tetragonal SrTiO3 (I4/mcm), Mn on Ti's site, charge -1, spin 2, about C1 symmetry, nucleus: Ti with 6 O at 1.80 to 2.05 Å, 3.89 Å from the atom with the most spin | HSE06 hybrid DFT (remark: not checked against measurements; some of the distortion may be the host's own) | CQ(⁴⁷Ti) -21.2 MHz | asymmetry parameter of the electric-field-gradient (EFG) tensor 0.09
rutile TiO2 (P42/mnm, No. 136), Rh_{Ti}, charge +1, spin 1, about Cs symmetry, nucleus: Ti with 6 O at 1.82 to 2.16 Å, 3.66 Å from the atom with the most spin, mean of 2 alike | r2SCAN on HSE06 geometries (remark: not checked against measurements) | CQ(⁴⁷Ti) -25.3 MHz